Calculated properties

crystal, symmetry, case, functional, remark, result
Ba4MgCuGe4O14, P-4, -, DFT-r2SCAN, -, total magnetic moment per atom 0.04 Bohr magnetons per atom
Sr6HfO8, Fm-3m, -, DFT-PBEsol, -, incompressibility 94 GPa
tetragonal Pt2AgGa2, "P4/mbm, tetragonal", "neutral antisite platinum on the silver sublattice, simulation box of 30 atoms", DFT-HSE06, -, density of states within about 0.4 eV of the Fermi energy 0.178 states/eV per atom
orthorhombic Cd2HgTe3(1 0 0) surface, "Pmn2_1, orthorhombic", 4.6 Å slab, r2SCAN+rVV10, -, surface energy γ 0.29 J/m2
hexagonal Ta4Nb3N7, "P-6m2, hexagonal", -, optB88-vdW, -, ΔEf -1.36 eV per atom
CoVO4, Cmcm, "(110) surface, 13.5 Å film", HISS, -, maximum spin magnetic moment on a single atom 0.777 Bohr magnetons
Ru5Ni3, P-6m2, "(11-20) surface, 4.0 Å film", DFT-r2SCAN, -, work function 4.42 eV
monoclinic Y2IrNi(0 1 0) surface, "P2_1/m, monoclinic", 6.1 Å slab, HISS+SOC, -, work function 3.46 eV
monoclinic In3GaAl4As8, "Pm, monoclinic", "neutral arsenic vacancy (site 8 of 8), 32-atom supercell, referenced to the pure elements", PBEsol+D3(BJ), doubtful: it includes the strain energy of another functional's geometry, E_f 3.04 eV
rhombohedral Na2CaSnBr6, "R3, rhombohedral", "neutral hydrogen in an interstitial position, 30-atom supercell, referenced to the pure elements", LAK, doubtful: it includes the strain energy of another functional's geometry, E_f 1.78 eV
Sn4S4Se3Te, Cm, -, DFT-PBEsol, -, density of states within about 0.4 eV of the Fermi energy 0.214 states/eV per atom
tetragonal Cs5AuBr4(1 1 0) surface, "I4/mmm, tetragonal", 14.4 Å slab, DFT-PBEsol, -, surface energy γ 0.09 J/m2
trigonal Ge2Te3, "P-31m, trigonal", -, rev-vdW-DF2, -, mean atomic volume 29.4 Å³ per atom
tetragonal Mg5Y(1 0 1) surface, "P4/mmm, tetragonal", 16.7 Å slab, DFT (LDA), -, surface energy γ 0.98 J/m2
rhombohedral Ti3InN, "R-3m, rhombohedral", -, PBEsol+DMFT, -, computed electronic band gap 0.00 eV
HgZn3S4, P3m1, "(11-20) surface, 3.9 Å film", r2SCAN+rVV10, doubtful: it includes the strain energy of another functional's geometry, surface energy γ 0.43 J/m2
triclinic Ir4Pt4CuNi5, "P-1, triclinic", -, DFT-r2SCAN, -, avg. distance from Ni to its 12 NNs 2.644 angstrom
Ca2Ni6GeC, R-3m, "Co substituting for Ni, 1 in 24", DFT-PBEsol, -, ΔE_sub 0.36 eV
monoclinic CaO2 (calcium dioxide), "C2/c, monoclinic", "(0 1 0) surface, 8.9 Å slab", DFT-r2SCAN, -, E_vac − E_CBM 1.05 eV
Cd2SeTe, I-42d, "Bi substituting for Te, 1 in 8", DFT-HSE06, -, computed electronic gap between occupied and empty levels 0.000 eV; maximum spin magnetic moment on a single atom 0.314 Bohr magnetons
Ti4CrGa3, I4/mmm, "(100) surface, 8.5 Å film", DFT-r2SCAN, -, density of states within about 0.2 eV of the Fermi energy 0.865 states/eV per atom
orthorhombic CaMg2Cu2(0 1 0) surface, "Cmc2_1, orthorhombic", 9.0 Å slab, DFT-PBEsol, -, work function 3.36 eV
tetragonal LiScF4 (lithium scandium tetrafluoride), "I4_1/a, tetragonal", "(0 0 1) surface, 12.5 Å slab", DFT (LDA), -, ionisation energy 9.36 eV
Pt2CuAl, P4/mmm, "As substituting for Al, 1 in 8", PET-OMat-S (machine-learned potential), -, ΔE_sub 2.53 eV